We ran r2SCAN+rVV10 on AlGa3In2As6 (P1) and found that its E_compound − E_competing phases is 12 meV per atom.
When Ir3Pt3TlRb2B7N7Te12 (P3) is calculated with r2SCAN+rVV10, the E_compound − E_competing phases is 86 meV per atom.
We ran DFT-r2SCAN on Pt5K (P6/mmm) (remark: with spin-orbit coupling) and found that its E_compound − E_competing phases is 41 meV per atom.
We ran DFT-r2SCAN on TcWTa14Ba8O48 (C2) and found that its E_compound − E_competing phases is 30 meV per atom.
When Be3Zn2MgS6 (Pna2_1) is calculated with DFT-r2SCAN, the E_compound − E_competing phases is 32 meV per atom.
We ran DFT-r2SCAN on AlGe8 (C2/m) and found that its E_compound − E_competing phases is 32 meV per atom and its density of states at the Fermi level is 0.03 per eV per atom.
We ran DFT-r2SCAN on AlWGe (Fdd2) (remark: with spin-orbit coupling) and found that its E_compound − E_competing phases is 45 meV per atom.
We ran DFT-r2SCAN on ThSiO (Cmcm) and found that its E_compound − E_competing phases is 15 meV per atom and its density of states at the Fermi level is 0.15 per eV per atom.